crystal & space group & system & method & calculated electronic band gap [eV] \\
\hline
monoclinic In$_3$P$_2$As & Cc & (0 1 0) face, film 6.3 angstroms in thickness & DFT-LDA & 0.6 \\
rhombohedral sodium lanthanum chloride (Na$_3$LaCl$_6$) & R$\bar{3}$ & (11$\bar{2}$0) face, film 14.0 angstroms in thickness & HSE06 hybrid DFT & 5.8 \\